DFT results

Cs3IS (space group Pnma) by r2SCAN+rVV10 -> size of the I NMR quadrupolar coupling CQ 40.6 MHz, highest-frequency I NQR line 10.8 MHz
BiIn2Ti5 (space group I4/mmm) by r²SCAN -> size of the Bi NMR quadrupolar coupling CQ 16.3 MHz, highest-frequency Bi NQR line 2.70 MHz
MgNi2Zr2 (space group P4/mbm) by r²SCAN -> size of the Zr NMR quadrupolar coupling CQ 23.9 MHz, highest-frequency Zr NQR line 7.17 MHz, principal component of the electric field gradient at the nickel site 5.09 ×10²¹ V/m², electric field gradient asymmetry η at the nickel nucleus 0.31, size of the Ni NMR quadrupolar coupling CQ 19.9 MHz, highest-frequency Ni NQR line 10.1 MHz
NiO4V (space group Imma) by r2SCAN+U -> size of the V NMR quadrupolar coupling CQ 4.70 MHz, highest-frequency V NQR line 1.01 MHz
HfMoN2 (space group Pnma) by r²SCAN -> size of the Mo NMR quadrupolar coupling CQ 1.95 MHz, highest-frequency Mo NQR line 0.528 MHz
CsLiGd2O4 (space group Cmcm) by r²SCAN -> size of the Li NMR quadrupolar coupling CQ 0.195 MHz, highest-frequency Li NQR line 0.099 MHz, principal component of the electric field gradient at the gadolinium site 8.22 ×10²¹ V/m², electric field gradient asymmetry η at the gadolinium nucleus 0.50, size of the Gd NMR quadrupolar coupling CQ 253 MHz, highest-frequency Gd NQR line 131 MHz
Br4InKZn (space group P21/m) by r2SCAN+rVV10 -> size of the Zn NMR quadrupolar coupling CQ 3.26 MHz, highest-frequency Zn NQR line 0.892 MHz, principal component of the electric field gradient at the indium site -1.50 ×10²¹ V/m², electric field gradient asymmetry η at the indium nucleus 0.26, size of the In NMR quadrupolar coupling CQ 28.0 MHz, highest-frequency In NQR line 4.64 MHz
BaK2O4Zn2 (space group C2/m) by r²SCAN -> size of the Ba NMR quadrupolar coupling CQ 124 MHz, highest-frequency Ba NQR line 67.5 MHz, principal component of the electric field gradient at the zinc site -12.7 ×10²¹ V/m², electric field gradient asymmetry η at the zinc nucleus 0.23, size of the Zn NMR quadrupolar coupling CQ 37.4 MHz, highest-frequency Zn NQR line 11.1 MHz